crystal & symmetry & system & functional & result \\
\hline
orthorhombic SiP2 & Pnma & at 600 K & r²SCAN+rVV10 & size of cubic forces relative to harmonic forces in per cent for classical thermal motion 19; four-phonon scattering as a percentage of all scattering of heat-carrying phonons 13; 100 × κC/(κP + κC) 1 \\
fluorite-type F2Ra & - & n-type carriers & r²SCAN+SOC & Seebeck coefficient at 600 K and a carrier concentration of 1e+18 cm⁻³ -476 μV K⁻¹; Seebeck coefficient at 600 K and a carrier concentration of 1e+19 cm⁻³ -281 μV K⁻¹; Seebeck coefficient at 600 K and a carrier concentration of 1e+20 cm⁻³ -111 μV K⁻¹ \\